monoclinic HfO$_{2}$ (P2$_{1}$/c), Ca-N pair (Ca$_{Hf}$–N$_{O}$), charge -2, spin 1/2, on the O site with 4 Hf at a mean 2.20 Å, about C1 symmetry, nucleus: O with 4 Hf at 2.11 to 2.30 Å, 2.6 Å from the atom with the most spin | r²SCAN on HSE06 geometries (remark: in a test radical the isotropic part was over 25% off the all-electron value) | ¹⁷O A$_{iso}$: -13.9 MHz | uniaxial hyperfine constant b of the oxygen-17 nucleus (A∥ = a + 2b): -5.17 MHz